Calculated properties

low-cristobalite SiO₂(101) (single-silanol coverage: 4.9 nm⁻²), band of the antisymmetric Si-O stretch of O bonded to two Si (one mode per cell) at the reacting site after the step O-H* + SiMe3(NEt2) → O-SiMe2(NEt2)* + CH4, 1.6 nm² cell / r2SCAN+rVV10 (remark: the product may have lower forms) / mean length of the stretching bonds: 1.620 Å / Cartesian force constant between the bond's two atoms (along the bond): 26.2 eV/Å²